First-principles data

At the r2SCAN level, monoclinic Ba2Ir2Sn2N (space group No. 12) shows an EFG tensor eigenvalue V_zz for Ir of 7.85 ×10²¹ V/m² and an EFG asymmetry parameter η at the Ir site of 1.
According to r2SCAN, orthorhombic IrZnGe2 (space group No. 63) has an EFG tensor eigenvalue V_zz for Ir of 9.29 ×10²¹ V/m², an EFG asymmetry parameter η at the Ir site of 0.80, an Ir quadrupolar coupling constant C_Q (absolute value) of 183 MHz and a frequency of the uppermost Ir NQR line of 101 MHz.
At the r2SCAN level, Pd4AuAs (space group C2/m) shows an EFG tensor eigenvalue V_zz for Au of 11.0 ×10²¹ V/m², an EFG asymmetry parameter η at the Au site of 0.79, an Au quadrupolar coupling constant C_Q (absolute value) of 146 MHz and a frequency of the uppermost Au NQR line of 80.3 MHz.
According to r2SCAN with spin–orbit coupling, trigonal MnPaAsO6 (space group No. 163) has a magnetic anisotropy energy density of -0.16 MJ/m³ and a MCA energy of -0.11 meV per magnetic atom.
According to r2SCAN+rVV10 with HSE06 band edges, the tetragonal niobium arsenide (001)/cubic Cu3VS4(100) interface (remark: this method failed a lab check: a barrier's change between two metals on one substrate) has an n-type Schottky barrier height of 0.51 eV and a p-type Schottky barrier height of 1.49 eV.
According to r2SCAN+rVV10 shifted to the HSE06 gap, monoclinic Hg2TcBr8 (space group No. 12) has a refractive index at 589 nm for light polarized almost perpendicular to the bc plane of 2.62, a refractive index at 589 nm for light polarized along b of 2.67 and a n(589 nm) at 4° from c of 2.75.
According to r2SCAN with spin–orbit coupling, tetragonal MnPd3Cu4 (space group No. 139) has a magnetic anisotropy energy density of -0.033 MJ/m³ and a MCA energy of -0.022 meV per magnetic atom.
At the r2SCAN+rVV10 level, the 193Ir nuclear gamma resonance (NGR) spectrum of monoclinic C7H19Cl2IrOP2 (space group No. 7) shows an Ir Mössbauer shift δ (w.r.t. Ir metal) of 0.59 mm/s, a QS(Ir) of -4.06 mm/s, an EFG tensor eigenvalue V_zz for Ir of -25.8 ×10²¹ V/m² and an EFG asymmetry parameter η at the Ir site of 0.35.
At the r2SCAN with spin–orbit coupling level, tetragonal SrCrIrP2 (space group No. 119) shows a m_orb(Cr) for M ∥ c of 0.046 μ_B, a m_orb(Ir) for M ∥ c of 0.042 μ_B, a m_orb(P) for M ∥ c of 0.003 μ_B and an orbital moment μ_L of Ir for spins parallel to the a axis of 0.000 μ_B.
According to HSE06 with spin–orbit coupling, BiSb3Te6 (space group R-3m) has a thermoelectric power of the undoped crystal parallel to the a axis at 300 K of 4 μV K⁻¹, a thermoelectric power of the undoped crystal parallel to the a axis at 600 K of 18 μV K⁻¹ and a thermoelectric power of the undoped crystal parallel to the a axis at 900 K of 14 μV K⁻¹.
At the r2SCAN level, the neutral V_La defect in tetragonal LaScGe (space group No. 139) (La-rich) (remark: ends as Sc on La's site beside a vacancy of Sc) shows a change in net magnetisation of -3.1 μ_B.
According to r2SCAN+rVV10 with HSE06 band edges, orthorhombic calcium hydride (001) on tetragonal bismuth oxytelluride (112) (remark: this method missed its lab check) has a barrier height for electrons going from the substrate to the film of 2.45 eV.